First-principles data

DFT-PBEsol predicts that Al1 B1 N2(010) [#26] (film thickness 15.0 Å) has an ionization potential of 5.28 eV. DFT-HSE06 predicts that Mo1 O5 P1 [#85] has a calculated gap between filled and empty levels of 2.414 eV and a largest spin moment on one atom of 0.895 μB. DFT (LDA) gives a nanosheet of Al1 S2 Se2 V1 [#6] (1 monolayer) a net moment of 0.04 μB per atom. DFT-PBEsol gives In substituting for Ge (site 3 of 3) in Sn2Ge3Si3 [P3m1] (1 in 12) a calculated gap between filled and empty levels of 0.000 eV.